Simulation summary

## TlYSe2 in R-3m, (0001) surface
r2SCAN+rVV10 results
valence band maximum below the vacuum level: 4.22 eV

## Ca₂Ga₂O₅ (111) in Pbca
r²SCAN results
valence band maximum below the vacuum level: 5.84 eV

## PrPS (001) in Pnma
r2SCAN+rVV10 results
remark: 4f levels left out
valence band maximum below the vacuum level: 5.54 eV

## BaPb₂Bi₂ (101) in I4/mmm
r2SCAN+rVV10 results
valence band maximum below the vacuum level: 3.93 eV

## PbIn2Te4 in Cccm, (011) surface
r2SCAN+rVV10 results
valence band maximum below the vacuum level: 5.95 eV

## KNbO3 in Amm2, (100) surface
r2SCAN+rVV10 results
valence band maximum below the vacuum level: 4.88 eV

## AgCu2SbS4 in I-42m, (001) surface
r2SCAN+rVV10 results
valence band maximum below the vacuum level: 5.26 eV

## CdInAlSe₄ (100) in I-4
r2SCAN+rVV10 results
valence band maximum below the vacuum level: 6.17 eV

## Bi2PdO4 in P4/ncc, (001) surface
r²SCAN results
valence band maximum below the vacuum level: 4.58 eV

## Ag2Mo2O7 in P-1, (110) surface
r²SCAN results
valence band maximum below the vacuum level: 6.38 eV

## tetragonal sodium tetrathiophosphate (101)
r²SCAN results
valence band maximum below the vacuum level: 4.53 eV

## Ca2GeS4 in Pnma, (121) surface
r²SCAN results
valence band maximum below the vacuum level: 5.61 eV

## SrZnB₂O₅ (001) in C2
r²SCAN results
valence band maximum below the vacuum level: 4.61 eV

## monoclinic LiYO₂ (10-1) in P2₁/c
r²SCAN results
valence band maximum below the vacuum level: 5.25 eV

## Cd₂P₂O₇ (cadmium diphosphate) in P-1, (011) slab
r2SCAN+rVV10 results
valence band maximum below the vacuum level: 7.58 eV

## Ga2Si2O7 in C2/c, (100) surface
r²SCAN results
valence band maximum below the vacuum level: 8.61 eV